Calculated properties

We ran HISS on Ca3LaFe4C4 (I4mm) (-1.5% biaxial strain in the (100) plane) and found that its V/N is 15.9 Å³ per atom.

We ran AM05 on rhombohedral Mg$_4$ZnSe$_5$ (R3m) and found that its E$_{form}$ is -1.08 eV/atom.

We ran optB86b-vdW on FePd2Pt (Fmmm) and found that its density of states N(E) averaged over approximately E$_F$ ± 0.4 eV is 1.072 states/eV per atom, its spin polarization near the Fermi level is -30.10 % and its maximum local spin moment is 3.177 Bohr magnetons.

When monoclinic MgPbBr$_4$ (P2/m) is calculated with LDA, the V/N is 28.0 Å³ per atom.